formula & system & functional & remark & IR band intensity per simulation cell (electric field along the surface normal) [km/mol] \\
\hline
a-SiO$_2$ terminated by OH at an areal density of 4.1 nm⁻² & band of the symmetric Si-Cl stretch of Cl bonded to Si (one mode per cell) at the reacting site before the step O-SiHCl2* + H2O → O-SiHCl(OH)* + HCl (earlier: SiHCl3 binds at O-H and loses Cl as HCl), simulation cell of 1.5 nm² & r2SCAN+rVV10 & not checked against measurements; one small patch, and a learned potential made the glass; less sure, as it couples to atoms that were held & 0.0 \\